Simulation summary

* bare W(110) slab, reaction [C4H10O3P]H* + Hf(OtBu)4 → [C4H10O3P]Hf(OtBu)3* + tBuOH (Hf(OtBu)4 = tetrakis(tert-butoxo)hafnium) at a full inhibitor layer of butylphosphonic acid (bound by BuPO3H2 → PC4H10O3* + ½ H2; 5.4 per nm²), less one molecule per cell,, cell footprint 1.48 nm²: r2SCAN+rVV10 (remark: not checked against measurements; a higher saddle may lie on the way; an inhibitor lifts off the surface, over an unknown barrier; an unconfirmed saddle; the reference layer relaxed to a lower form) apparent activation energy relative to the separated reactants 0.57 eV, activation barrier from the adsorbed state 1.43 eV